Calculated properties

Zr-for-Nb substitution at a (11-20)-plane 180° domain wall in the R3c phase of LiNbO3, the Y wall, charge -1, defect at (0, 0, 0) of the non-polar parent's rhombohedral cell, one defect per 82 Å² of wall by r2SCAN+rVV10 (remark: not checked against measurements) => barrier for the same area of wall without the defect 0.212 eV
a vacancy of O at the 180° domain wall on (100) in polar orthorhombic (Pca21) Hf0.5Zr0.5O2, with the tetragonal pattern reversed and the polar layers in register, cations ordered in planes that alternate along c, charge +2, defect at (0.25, 0.75, 0.25) of the non-polar parent's cell, 3-fold O site, one defect per 51 Å² of wall, wall moving with oxygen crossing the cation plane by PBEsol on r2SCAN+rVV10 geometries (remark: not checked against measurements) => barrier for the same area of wall without the defect 0.116 eV
proton bound to oxygen at the 180-degree domain wall on (100) in polar orthorhombic (Pca21) Hf0.5Zr0.5O2, with the tetragonal pattern kept and the polar layers in register, cations ordered in planes that alternate along c, charge +1, defect at (0.25, 0.75, 0.25) of the non-polar parent's cell, 3-fold O site, one defect per 51 Å² of wall, wall moving with oxygen staying in its cation tetrahedron by r2SCAN+rVV10 (remark: not checked against measurements; depends on the cell's width) => barrier for the same area of wall without the defect 0.281 eV
La in place of Hf at the 180° domain wall on (010) in polar orthorhombic (Pca21) HfO2, with the tetragonal pattern reversed and the polar layers in register, which is locally Pbca, charge -1, defect at (0, 0, 0) of the non-polar parent's cell, one defect per 106 Å² of wall, wall moving with oxygen crossing the cation plane by HSE06 on r2SCAN+rVV10 geometries (remark: not checked against measurements) => barrier for the same area of wall without the defect 1.720 eV
Al in place of Hf at the 180° domain wall on (010) in polar orthorhombic (Pca21) HfO2, with the tetragonal pattern kept and the polar layers in register, charge -1, defect at (0, 0, 0) of the non-polar parent's cell, one defect per 53 Å² of wall, wall moving with oxygen staying in its cation tetrahedron by r2SCAN+rVV10 (remark: not checked against measurements) => barrier for the same area of wall without the defect 0.264 eV
vacancy–impurity pair (Ga vacancy, O on the N site) at the 180° (21-30) domain wall in wurtzite-phase GaN, an IDB* with a kink every 2½ cells, whose step moves those kinks, charge -2, defect at (0.333, 0.667, 0) and (-0.333, 0.333, 0) of the non-polar parent's cell, one defect per 87 Å² of wall by LDA on r2SCAN+rVV10 geometries (remark: not checked against measurements) => barrier for the same area of wall without the defect 1.146 eV
substitutional Nb on the Ti site at the 180° domain wall lying in the (100) plane of tetragonal PbTiO3, with a and b clamped to SrTiO3, charge +1, defect at (0.5, 0.5, 0.5) of the non-polar parent's cell, one defect per 65 Å² of wall, wall moving held flat by HSE06 on r2SCAN+rVV10 geometries (remark: not checked against measurements; may not be converged with the cell's length) => barrier for the same area of wall without the defect 0.402 eV
O in place of N at the 180° domain wall on (21-30) in wurtzite AlN, an IDB* with a kink every 2½ cells, whose step moves those kinks, at -2% biaxial strain across the polar axis, charge +1, one defect per 81 Å² of wall by r2SCAN on r2SCAN+rVV10 geometries (remark: not checked against measurements) => barrier for the same area of wall without the defect 1.248 eV
Y in place of Hf at the 180° domain wall on (100) in polar orthorhombic (Pca21) HfO2, with the tetragonal pattern kept and the polar layers in register, charge -1, defect at (0.5, 0, 0.5) of the non-polar parent's cell, one defect per 51 Å² of wall, wall moving with oxygen staying in its cation tetrahedron by r2SCAN on r2SCAN+rVV10 geometries (remark: not checked against measurements; depends on the cell's width) => barrier for the same area of wall without the defect 0.321 eV
Al vacancy at the 180° domain wall on (11-20) in wurtzite AlN, the armchair inversion boundary, charge -3, one defect per 107 Å² of wall, wall moving held flat by LDA on r2SCAN+rVV10 geometries (remark: not checked against measurements) => barrier for the same area of wall without the defect 1.946 eV
Hi• bound to lattice nitrogen at the (10-10) 180° domain boundary of wurtzite AlN, the zigzag inversion boundary IDB*, charge +1, one defect per 185 Å² of wall, wall moving held flat by LDA on r2SCAN+rVV10 geometries (remark: not checked against measurements) => barrier for the same area of wall without the defect 5.791 eV
Sr substituting for Hf at the 180° domain wall on (100) in ferroelectric orthorhombic (Pca2_1) HfO2, with the tetragonal pattern kept and the polar layers in register, charge -2, defect at (0, 0, 0) of the non-polar parent's cell, one defect per 51 Å² of wall, wall moving with oxygen staying in its cation tetrahedron by LDA on r2SCAN+rVV10 geometries (remark: not checked against measurements; depends on the cell's width) => barrier for the same area of wall without the defect 0.316 eV
a vacancy of O at the 180° domain wall on (11-20) in R3c LiNbO3, the Y wall, charge +2, defect at (0.625, 0.875, 0.25) of the non-polar parent's rhombohedral cell, one defect per 82 Å² of wall by r2SCAN+rVV10 (remark: not checked against measurements) => barrier for the same area of wall without the defect 0.212 eV
Fe_Ti–V_O defect complex at the 180° (100) domain wall in tetragonal PbTiO3, with a and b clamped to SrTiO3, charge +1, defect at (0.5, 0.5, 0.5) and (0.5, 0, 0.5) of the non-polar parent's cell, one defect per 65 Å² of wall, wall moving held flat by PBEsol on r2SCAN+rVV10 geometries (remark: not checked against measurements) => barrier for the same area of wall without the defect 0.317 eV
La substituting for Hf at the 180° domain wall on (010) in ferroelectric orthorhombic (Pca2_1) Hf0.5Zr0.5O2, with the tetragonal pattern kept and the polar layers in register, cations ordered in planes that alternate along c, at +1% biaxial strain across the polar axis, charge -1, defect at (0, 0, 0) of the non-polar parent's cell, one defect per 53 Å² of wall, wall moving with oxygen staying in its cation tetrahedron by PBEsol on r2SCAN+rVV10 geometries (remark: not checked against measurements) => barrier for the same area of wall without the defect 0.179 eV
Y in place of Zr at the 180° domain wall on (010) in polar orthorhombic (Pca21) ZrO2, with the tetragonal pattern kept and the polar layers in register, charge -1, defect at (0, 0, 0) of the non-polar parent's cell, one defect per 54 Å² of wall, wall moving with oxygen staying in its cation tetrahedron by r2SCAN on r2SCAN+rVV10 geometries (remark: not checked against measurements) => barrier for the same area of wall without the defect 0.056 eV
Sc substituting for Hf at the 180° domain wall on (010) in ferroelectric orthorhombic (Pca2_1) HfO2, with the tetragonal pattern reversed and the polar layers in register, which is locally Pbca, charge -1, defect at (0, 0, 0) of the non-polar parent's cell, one defect per 53 Å² of wall, wall moving with oxygen crossing the cation plane by r2SCAN+rVV10 (remark: not checked against measurements) => barrier for the same area of wall without the defect 0.826 eV
Si in place of Al at the 180° domain wall on (21-30) in wurtzite AlN, an IDB* with a kink every 2½ cells, whose step moves those kinks, at +2% biaxial strain across the polar axis, charge +1, one defect per 82 Å² of wall by HSE06 on r2SCAN+rVV10 geometries (remark: not checked against measurements) => barrier for the same area of wall without the defect 0.824 eV
Y-for-Al and O-for-N co-substitution pair at the (10-10) 180° domain wall of wurtzite-structure AlN, the zigzag inversion boundary IDB*, charge +1, defect at (0.333, 0.667, 0) and (-0.333, 0.333, 0) of the non-polar parent's cell, one defect per 93 Å² of wall, wall moving held flat by LDA on r2SCAN+rVV10 geometries (remark: not checked against measurements) => barrier for the same area of wall without the defect 2.976 eV
polar orthorhombic Pca2₁ HfO2 with an O vacancy at the 180° domain wall on (100), with the tetragonal pattern kept and the polar layers in register, charge +2, defect at (0.25, 0.75, 0.25) of the non-polar parent's cell, 3-fold O site, one defect per 51 Å² of wall, wall moving with oxygen staying in its cation tetrahedron by HSE06 on r2SCAN+rVV10 geometries (remark: not checked against measurements; depends on the cell's width) => barrier for the same area of wall without the defect 0.337 eV
proton bound to oxygen at the 180-degree domain wall on (010) in polar orthorhombic (Pca21) ZrO2, with the tetragonal pattern kept and the polar layers in register, charge +1, defect at (0.25, 0.25, 0.25) of the non-polar parent's cell, 4-fold O site, one defect per 54 Å² of wall, wall moving with oxygen staying in its cation tetrahedron by HSE06 on r2SCAN+rVV10 geometries (remark: not checked against measurements) => barrier for the same area of wall without the defect 0.041 eV
Ca dopant on the Al sublattice at the (21-30)-plane 180° domain wall in wurtzite AlN, an IDB* with a kink every 2½ cells, whose step moves those kinks, charge -1, one defect per 82 Å² of wall by PBEsol on r2SCAN+rVV10 geometries (remark: not checked against measurements) => barrier for the same area of wall without the defect 0.940 eV
Sc in place of Al paired with a vacancy of N at the 180° domain wall on (10-10) in wurtzite AlN, the zigzag inversion boundary IDB*, charge +1, defect at (0.333, 0.667, 0) and (-0.333, 0.333, 0) of the non-polar parent's cell, one defect per 93 Å² of wall, wall moving held flat by HSE06 on r2SCAN+rVV10 geometries (remark: not checked against measurements) => barrier for the same area of wall without the defect 3.071 eV
Mg dopant on the Al sublattice at the (21-30)-plane 180° domain wall in wurtzite AlN, an IDB* with a kink every 2½ cells, whose step moves those kinks, at -2% biaxial strain across the polar axis, charge -1, one defect per 81 Å² of wall by r2SCAN on r2SCAN+rVV10 geometries (remark: not checked against measurements) => barrier for the same area of wall without the defect 1.248 eV
Y_Hf–V_O pair at the 180° domain wall lying in the (100) plane of the polar o-phase (Pca2₁) of Hf0.5Zr0.5O2, with the tetragonal pattern reversed and the polar layers in register, cations ordered in planes that alternate along c, charge +1, defect at (0, 0, 0) and (0.25, -0.25, -0.25) of the non-polar parent's cell, 3-fold O site, one defect per 51 Å² of wall, wall moving with oxygen crossing the cation plane by HSE06 on r2SCAN+rVV10 geometries (remark: not checked against measurements) => barrier for the same area of wall without the defect 0.106 eV
Cr dopant on the Al sublattice at the (11-20)-plane 180° domain wall in wurtzite AlN, the armchair inversion boundary, charge 0, one defect per 107 Å² of wall, wall moving held flat by LDA on r2SCAN+rVV10 geometries (remark: not checked against measurements) => barrier for the same area of wall without the defect 1.946 eV
La_Zr–V_O pair at the 180° domain wall lying in the (100) plane of the polar o-phase (Pca2₁) of ZrO2, with the tetragonal pattern kept and the polar layers in register, charge +1, defect at (0, 0, 0) and (0.25, -0.25, 0.25) of the non-polar parent's cell, 3-fold O site, one defect per 51 Å² of wall, wall moving with oxygen staying in its cation tetrahedron by r2SCAN on r2SCAN+rVV10 geometries (remark: not checked against measurements; depends on the cell's width) => barrier for the same area of wall without the defect 0.182 eV
C dopant on the N sublattice at the (21-30)-plane 180° domain wall in wurtzite AlN, an IDB* with a kink every 2½ cells, whose step moves those kinks, at +2% biaxial strain across the polar axis, charge -1, one defect per 82 Å² of wall by PBEsol on r2SCAN+rVV10 geometries (remark: not checked against measurements) => barrier for the same area of wall without the defect 0.752 eV
a vacancy of O at the head-to-tail 90° domain wall on (101) in tetragonal PbTiO3, charge +2, defect at (0, 0.5, 0.5) of the non-polar parent's cell, one defect per 89 Å² of wall by r2SCAN on r2SCAN+rVV10 geometries (remark: not checked against measurements; a lower bound) => barrier for the same area of wall without the defect 0.047 eV
a vacancy of Zn at the 180° domain wall on (21-30) in wurtzite ZnO, an IDB* with a kink every 2½ cells, whose step moves those kinks, charge -2, one defect per 89 Å² of wall by r2SCAN on r2SCAN+rVV10 geometries (remark: not checked against measurements) => barrier for the same area of wall without the defect 0.486 eV
N substituting for O at the 180° domain wall on (010) in ferroelectric orthorhombic (Pca2_1) HfO2, with the tetragonal pattern kept and the polar layers in register, charge -1, defect at (0.25, 0.75, 0.25) of the non-polar parent's cell, 3-fold O site, one defect per 106 Å² of wall, wall moving with oxygen staying in its cation tetrahedron by PBEsol on r2SCAN+rVV10 geometries (remark: not checked against measurements) => barrier for the same area of wall without the defect 0.463 eV
Hf dopant on the Ga sublattice at the (21-30)-plane 180° domain wall in wurtzite GaN, an IDB* with a kink every 2½ cells, whose step moves those kinks, charge +1, one defect per 87 Å² of wall by LDA on r2SCAN+rVV10 geometries (remark: not checked against measurements) => barrier for the same area of wall without the defect 1.146 eV